(1 0 0)-oriented Ca1 Rh1 Si1 surface (space group P4/nmm), t_film = 4.1 Å / mBEEF (remark: doubtful: it includes the strain energy of another functional's geometry) / surface energy 1.21 J/m²
Mg5Sc6Al (space group Cmmm), Zn substituting for Mg (next to 6 Mg and 8 Sc), 1 in 15 / HISS / density of states within about 0.4 eV of the Fermi level 0.644 states/eV per atom
(11-20)-oriented Ag1 Ba1 Pd1 Zn1 surface (space group R3m), t_film = 9.0 Å / MACE-MPA-0 (machine-learned potential) / surface energy 0.60 J/m²
Ga, slab model of the (010) surface, approximately 12 Å thick / HSE06 (remark: doubtful) / density of states within about 0.2 eV of the Fermi level 0.364 states/eV per atom
LaAuN (space group P4/nmm) / PET-OMat-S (machine-learned potential) / formation energy -0.93 eV per atom
Fe5 Hf6 Ni1 (space group Immm), neutral Hf_Fe defect (site 2 of 3), 24-site supercell / PBEsol / density of states within about 0.4 eV of the Fermi level 0.864 states/eV per atom
CsCoC4O4 (space group I-4), neutral Co vacancy, 40-atom cell / PBEsol / net spin moment of the cell 1 μB / largest spin moment on one atom 0.038 μB
Y5Ge3C (space group P63/mcm) / r2SCAN / lattice constant a 8.479 Å / lattice constant c 6.522 Å
TiMn2Ga5 (space group I4/mmm) / PBEsol+DMFT / largest lasting moment of a d shell in the paramagnet 2.386 μB / largest instantaneous moment of a d shell 2.858 μB
TiRh2Al (space group I4/mmm), (100) surface, 6.2 Å film / r2SCAN / mean distance to the nearest neighbour 2.586 Å / distance between the film's outermost nuclei 4.364 Å / shortest distance between two atoms 2.544 Å
(1 0 0)-oriented Au1 Ge2 La1 Pd1 surface (space group P4/nmm), t_film = 6.6 Å / HSE12 / density of states within about 0.2 eV of the Fermi level 0.408 states/eV per atom
Hf5 S8 Se2 (space group C2/m), atomically thin sheet, number of layers: 1 / HSE06+D3(BJ) / electron affinity 4.85 eV
half-Heusler YbPdBi, neutral Pd_i defect, 24-site supercell / HSE03 (remark: doubtful) / density of states within about 0.4 eV of the Fermi level 1.224 states/eV per atom
Co4 Sc1 Zn1 (space group F-43m), neutral Co_Zn defect, 24-site supercell / HSE12s / density of states within about 0.4 eV of the Fermi level 0.334 states/eV per atom / spin polarisation near the Fermi level 7.45 % / net spin moment of the cell 28.17 μB / largest spin moment on one atom 2.086 μB
hexagonal delafossite ScCuO2 / DD-r²SCANH / computed widest gap near the Fermi level 4.019 eV / computed gap between filled and empty levels 4.019 eV [experimental value: ScCuO2 (phase not stated): optical gap = 3.3 eV]
PdAg2 (space group Pnma), (001) surface, 18.1 Å film / r²SCAN+SOC / density of states within about 0.2 eV of the Fermi level 0.308 states/eV per atom